Formula & Symmetry & Case & experiment & Theory & Result \\
\hline
TlCa2BiO6 & R3 & - & - & r²SCAN & cell volume per atom 14 Å³ per atom \\
orthorhombic LaBO3 & - & (011) surface plane & - & r²SCAN+rVV10 & γ_surf 1.1 J m⁻² \\
trigonal BaSb2O6 & P-31m & - & - & HSE06 & calculated band gap 4.8 eV \\
Si: silicon with 1 B and 1 P added, and 4 Si removed, structure 5a31bc & - & - & - & r²SCAN & energy relative to the starting structure -0.91 eV \\
cubic Bi2Si3O6(BO3)2 & I213 & - & - & r²SCAN & self-trapping energy EST of a hole 0.38 eV; depth of the in-gap state of the self-trapped hole 1.25 eV \\
hexagonal Ba2PtGe3 & P6/mmm & - & - & r²SCAN & calculated density 7.01 g/cm³; energy relative to competing phases 15 meV/atom; E_coh 4.38 eV/atom; density of states at the Fermi level 0.40 per eV per atom \\
Ba2AsI & R-3m & interstitial H & - & r²SCAN+rVV10, against HSE06's band edges & depth of the donor charge transition level from the CBM 0.55 eV; defect acceptor level above the valence band edge 1.26 eV; deepest defect level measured from the nearest band edge 0.55 eV \\
tetragonal TaO(AsO4) & P4/n & (001) surface plane & - & r²SCAN & γ_surf 0.6 J m⁻² \\
tetragonal BiCuOSe & P4/nmm & - & density = 8.9 g/cm³ (298 K, theoretical density from cell) & r²SCAN+rVV10 & calculated density 8.93 g/cm³; energy relative to competing phases -11 meV/atom; E_coh 3.80 eV/atom \\
tetragonal PrRu2P2 & I4/mmm & (001) surface plane & - & learned potential, on a structure that it relaxed and DFT didn't & MLIP adsorption energy E_ads of H at the MLIP-relaxed geometry -0.48 eV; E_ads(CH3) from MLIP relaxation 0.14 eV; MLP-predicted Ead of H minus that of CH3 on the MLP-relaxed structure -0.62 eV \\
Sr2TeI2 & P-3m1 & - & - & rev-vdW-DF2 & magnetic moment 0.0 Bohr magnetons per atom \\
HfO2: polar orthorhombic HfO2 with 1 Al, 1 La and 1 O added, and 2 Hf removed, in charge state −2, structure 43d53b & - & - & - & r²SCAN & energy relative to the starting structure -1.25 eV \\